DFT results

formula, system, functional, local p-channel spin population (PAW-sphere projection) [electrons]
wurtzite AlN, "(Ga_Al + Mg_Al) complex, charge 0, spin 1/2, about Cs symmetry, nucleus: N with 4 Al at 1.89 to 1.90 Å, 2.9 Å from the atom with the most spin, mean of 2 alike", HSE06 hybrid DFT, 0.040